According to r2SCAN+rVV10, the band of the torsion of OH bonded to Si (mixed with the skeletal bend at C bonded to three C and Ru; one mode per cell) at the reacting site after the step O-H* + Ru(EtCp)(dmpd) → O-Ru(dmpd)* + EtCpH (dmpd = 2,4-dimethylpentadienyl) on (101)-oriented alpha-cristobalite SiO<sub>2</sub> with 4.9 Q3 Si-OH surface sites per nm² (lateral cell size 1.6 nm²) (remark: such values missed their lab check in r2SCAN+rVV10; the product may have lower forms; less sure, as it couples to atoms that were held) has a harmonic vibrational wavenumber ν̃ of 577 1/cm.

According to GGA-PBEsol, the band of the bend of GeH bonded to Ge and two Si (2 modes per cell) at the reacting site after the step Ge2H6(g) → Ge2H5* + H* (at the two atoms of one dimer (bare Ge and bare Ge)) on clean Si(001)-(2×1) surface (lateral cell size 2.4 nm²) (remark: the product may have lower forms) has an intensity-weighted harmonic frequency ΣI_iω_i/ΣI_i of 533 1/cm.